Computed values

compound  space group  case  theory  remark  result
an extra Cu atom in amorphous SiO2 of low density  -  charge +1, Fermi level at mid-gap, mean over cells' lowest sites  PBEsol on r2SCAN geometries  not checked against measurements; the glass is a bond-switching model  solution energy relative to bulk Cu 2.27 eV; solution energy (atomic Cu reference) -1.81 eV
niobium subnitride  P3̄1m  Co-for-N substitution (CoN), the lowest of the inequivalent sites, rich limits set by the pure elements or spontaneous vacancies, ignoring other compounds  PBEsol on r2SCAN geometries  not checked against measurements  E_sol(Co), Nb-rich, μ_Co = E_bulk(Co) 2.50 eV; E_sol(Co), N-rich, μ_Co = E_bulk(Co) 5.71 eV
titanium diboride  P6/mmm  V_B–O complex, O next to 1 B, including the vacancy's formation, O taken from H2O with release of H2, removed B referred to the pure element  PBEsol on rescaled r2SCAN geometries  not checked against measurements  energy of solution ΔE_sol (ZPE not included) 5.04 eV; energy of dissolution (r2SCAN ZPVE included) 4.83 eV
titanium disilicide  Fddd  In-for-Si substitution (InSi)  RPBE on r2SCAN geometries  not checked against measurements  solution energy of In relative to bulk In and bulk Si 1.89 eV
columbium  Im3̄m  interstitial O atom (Oᵢ), most stable site, O next to 6 Nb, O taken from O2 gas  PBEsol on rescaled r2SCAN geometries  the same calculation in r2SCAN missed its lab check on heats of solution  energy of solution ΔE_sol (ZPE not included) -4.01 eV; energy of dissolution (r2SCAN ZPVE included) -3.98 eV
borophosphosilicate glass with three B and two P to 14 Si (modelled as Si28B6P4O75)  -  one CO molecule, at one cell's lowest site, centred 2.86 Å from the nearest atom of the undisturbed glass, closest contact C to O 2.87 Å  r2SCAN+rVV10  not checked against measurements; the glass is a bond-switching model  insertion energy (from the gas phase, negative when bound) -0.26 eV; zero-point vibrational energy (ZPVE) correction to the solution energy 0.04 eV
tungsten monocarbide  P6̄m2  Co-for-C substitution (CoC)  RPBE on r2SCAN geometries  not checked against measurements  heat of solution of cobalt (references: bulk Co, diamond-phase carbon) 5.62 eV
niobium trialuminide  I4/mmm  V_Al–O complex, the lowest of the inequivalent Al sites, O next to 4 Al and 1 Nb, including the vacancy's formation, O taken from H2O with release of H2, removed Al referred to the pure element  RPBE on rescaled r2SCAN geometries  not checked against measurements  energy of solution ΔE_sol (ZPE not included) 2.79 eV; energy of dissolution (r2SCAN ZPVE included) 2.58 eV
low-k organosilicate glass (SiCOH) with a 2:3 CH3:Si ratio (Si₂₇C₁₈O₄₅H₅₄ supercell)  -  one CO2 molecule, at one cell's lowest site, centred 2.6 Å from the nearest atom of the undisturbed glass, closest contact O to H 2.51 Å  r2SCAN+rVV10  not checked against measurements; the glass is a bond-switching model  insertion energy (from the gas phase, negative when bound) -0.32 eV; zero-point vibrational energy (ZPVE) correction to the solution energy 0.03 eV
RuAl  Pm-3m  Ag on Al's site  r2SCAN  not checked against measurements  solution energy of Ag relative to bulk Ag and bulk Al 3.57 eV
interstitial Ti in amorphous Ta₅₀Si₂₀N₃₀  -  relaxed from the largest voids, mean over sites  PBEsol on r2SCAN geometries  not checked against measurements; a learned potential made the glass  solution energy relative to bulk Ti -1.21 eV
nickel monoaluminide  Pm3̄m  V_Ni–F complex, F next to 2 Al, including the vacancy's formation, F taken from F2 gas, removed Ni referred to the pure element  r2SCAN+rVV10 on rescaled r2SCAN geometries  not checked against measurements  energy of solution ΔE_sol (ZPE not included) -0.84 eV; energy of dissolution (r2SCAN ZPVE included) -0.83 eV
F-doped silicon oxide (SiOF) with 7 at.% F (amorphous Si₃₆F₈O₆₈ model)  -  one Cl2 molecule, at one cell's lowest site, centred 2.92 Å from the nearest atom of the undisturbed glass, closest contact Cl to O 3.16 Å  r2SCAN+rVV10  not checked against measurements; the glass is a bond-switching model  insertion energy (from the gas phase, negative when bound) -0.53 eV; zero-point vibrational energy (ZPVE) correction to the solution energy 0.02 eV
copper dialuminide  I4/mcm  V_Cu–He complex, He next to 10 Al and 3 Cu, one Al atom moved from its own site to a site of Cu, including the vacancy's formation, He taken from He gas, removed Cu referred to the pure element  PBEsol on rescaled r2SCAN geometries  not checked against measurements  energy of solution ΔE_sol (ZPE not included) 2.90 eV; energy of dissolution (r2SCAN ZPVE included) 2.97 eV
interstitial Mo in amorphous HfSiO₄  -  charge +2, Fermi level at mid-gap, mean over cells' lowest sites  PBEsol on r2SCAN geometries  not checked against measurements; a learned potential made the glass  solution energy relative to bulk Mo 2.90 eV; solution energy (atomic Mo reference) -4.21 eV
TiTaN₂  I4₁/amd  W-for-Ta substitution (WTa), an ordered alloy  PBEsol on r2SCAN geometries  not checked against measurements  solution energy of W relative to bulk W and bulk Ta 2.35 eV
scandium trialuminide  Pm3̄m  Ta-for-Al substitution (TaAl), rich limits set by the pure elements or spontaneous vacancies, ignoring other compounds  RPBE on r2SCAN geometries  not checked against measurements  E_sol(Ta), Al-rich, μ_Ta = E_bulk(Ta) 1.13 eV; E_sol(Ta), Sc-rich, μ_Ta = E_bulk(Ta) 0.55 eV
P-doped silica glass (PSG, atomic P/Si = 1/8, Si₃₂P₄O₇₄ supercell)  -  one Ar atom, at one cell's lowest site, centred 3.26 Å from the nearest atom of the undisturbed glass, closest contact Ar to O 3.27 Å  r2SCAN+rVV10  not checked against measurements; the glass is a bond-switching model  insertion energy (from the gas phase, negative when bound) -0.30 eV; zero-point vibrational energy (ZPVE) correction to the solution energy 0.01 eV
hafnium(III) nitride  Fm3̄m  Al-for-Hf substitution (AlHf)  optB86b-vdW on r2SCAN geometries  not checked against measurements  solution energy of Al relative to bulk Al and bulk Hf 2.10 eV
BSG dielectric containing four boron atoms per 15 silicon atoms (represented by Si₃₀B₈O₇₂)  -  one H2 molecule, at one cell's lowest site, centred 2.98 Å from the nearest atom of the undisturbed glass, closest contact H to O 2.68 Å  r2SCAN+rVV10  not checked against measurements; the glass is a bond-switching model  insertion energy (from the gas phase, negative when bound) -0.13 eV; zero-point vibrational energy (ZPVE) correction to the solution energy 0.05 eV
cobalt disilicide  Fm3̄m  Mn-for-Si substitution (MnSi)  r2SCAN  not checked against measurements  solution energy of Mn relative to bulk Mn and bulk Si 0.80 eV
a-SiCN:H with 21 at.% H (modeled as Si₄₆N₃₂C₂₆H₂₈)  -  one NO molecule, at one cell's lowest site, centred 2.27 Å from the nearest atom of the undisturbed glass, closest contact N to H 2.18 Å  r2SCAN+rVV10  not checked against measurements; the glass is a bond-switching model; the search can miss sites where the gas takes an electron or reacts; for the intact gas, which may also react with the glass; the gas is partly an ion, which semilocal DFT favours; another electronic state may be lower  insertion energy (from the gas phase, negative when bound) -0.55 eV; zero-point vibrational energy (ZPVE) correction to the solution energy 0.00 eV
copper  Fm3̄m  interstitial O atom (Oᵢ), most stable site, O next to 6 Cu, O taken from O2 gas  PBEsol on rescaled r2SCAN geometries  the same calculation in r2SCAN missed its lab check on heats of solution  energy of solution ΔE_sol (ZPE not included) 0.24 eV; energy of dissolution (r2SCAN ZPVE included) 0.27 eV
trinickel silicide  Pm3̄m  interstitial F atom (Fᵢ), most stable site, F next to 1 Si and 3 Ni, F taken from F2 gas  r2SCAN  not checked against measurements  energy of solution ΔE_sol (ZPE not included) 1.72 eV; ZPE-corrected solution energy 1.77 eV